Computed values

HSE06 on r2SCAN geometries predicts that a Zn atom (neighbours O at 1.93, 1.93, 2.07 and 2.09 Å; nearest metal Zn at 2.71 Å; 3.06 Å from the defect) at interstitial H (charge +1; as a hydroxyl; nearest metals Zn at 2.5 Å, Ga at 2.7 Å, In at 2.8 Å, Zn at 3.0 Å and Zn at 3.1 Å) in amorphous In-Ga-Zn oxide (In:Ga:Zn = 1:3:6) (remark: such values missed their lab check; a learned potential made the glass) has an electric quadrupole interaction constant C_Q(⁶⁷Zn) of 36.5 MHz and an electric field gradient asymmetry parameter of 0.85.
HSE06 on r2SCAN geometries gives a Zn atom (bonded to 4 O; 3.11 Å from the defect) at interstitial H (charge +1; as a hydroxyl; nearest metals Zn at 2.2 Å, In at 2.5 Å, In at 2.7 Å, Zn at 2.8 Å and Zn at 2.9 Å) in amorphous InZnO_x (In/Zn = 1/2) (remark: such values missed their lab check; a learned potential made the glass) an electric quadrupole interaction constant C_Q(⁶⁷Zn) of -7.5 MHz.
HSE06 on r2SCAN geometries gives a Zn atom (bonded to 4 O; 3.43 Å from the defect) at an O vacancy holding one H (charge +1; as H on metal; the missing O was bonded to 1 In and 3 Zn; nearest metals In at 2.0 Å, Zn at 2.1 Å, Zn at 2.3 Å, Zn at 3.1 Å and Zn at 3.2 Å) in amorphous In-Zn oxide (In:Zn = 1:5) (remark: such values missed their lab check; a learned potential made the glass) an electric quadrupole interaction constant C_Q(⁶⁷Zn) of -7.2 MHz.
r²SCAN predicts that a Zn atom (bonded to 4 O; 3.98 Å from the defect) at an O vacancy (charge +2; the missing O was bonded to 4 Zn; nearest metals Zn at 1.8 Å, Zn at 2.1 Å, Zn at 2.4 Å, Zn at 2.5 Å and Ga at 3.0 Å) in amorphous GaZnO_x (Ga/Zn = 1/1) (remark: such values missed their lab check; a learned potential made the glass) has an electric quadrupole interaction constant C_Q(⁶⁷Zn) of 20.8 MHz and an electric field gradient asymmetry parameter of 0.08.